Computed values

Within DFT (r2SCAN), a (0001)-oriented C40 tantalum disilicide surface (remark: on (0001), with the saddle 0.46 eV below the gas) is found to have a dissociative adsorption barrier of gas-phase H2 (r2SCAN) of 0.00 eV.
a (110)-oriented AsGeRh surface [Pmn2_1] was studied in DFT (r2SCAN), where its dissociative adsorption barrier of gas-phase H2 (r2SCAN) equals 0.00 eV, its r2SCAN activation energy for dissociation of adsorbed H2 equals 0.09 eV, its E_TS for H2 dissociation in r2SCAN equals -0.24 eV, its E_ad (intact H2, r2SCAN) equals -0.34 eV and its E_FS(H2 dissociation, adjacent fragments, r²SCAN) equals -0.29 eV.
Within DFT (r2SCAN), the (100) surface of calcium magnesium silicide (CaMgSi) [Pnma] is found to have a dissociative adsorption barrier of gas-phase H2 (r2SCAN) of 0.18 eV, a r2SCAN activation energy for dissociation of adsorbed H2 of 0.26 eV, an E_TS for H2 dissociation in r2SCAN of 0.18 eV, an E_ad (intact H2, r2SCAN) of -0.08 eV and an E_FS(H2 dissociation, adjacent fragments, r²SCAN) of -0.32 eV.
a (121)-oriented Ag4Nd3Si4 surface [Immm] was studied in DFT (r2SCAN) (remark: on (121), nearest to Nd and Si), where its dissociative adsorption barrier of gas-phase H2 (r2SCAN) equals 0.13 eV, its r2SCAN activation energy for dissociation of adsorbed H2 equals 0.31 eV and its E_TS for H2 dissociation in r2SCAN equals 0.13 eV.
Within DFT (r2SCAN), a (211)-oriented Ag2Pd3S surface [P4_132] (remark: on (211), with the saddle 0.47 eV below the gas) is found to have a dissociative adsorption barrier of gas-phase H2 (r2SCAN) of 0.00 eV.